First-principles data

ωB97X-D3(BJ) gives the product complex of the gas-phase abstraction TiI4 + GeH3 → TiI3 + GeH3I (doublet) a Ti-I distance (bond that the reaction breaks) of 2.73 Å, a Ti-I Mayer bond order (bond that the reaction breaks) of 0.60, a Ge-I distance (bond that the reaction forms) of 2.54 Å and a Ge-I Mayer bond order (bond that the reaction forms) of 0.87.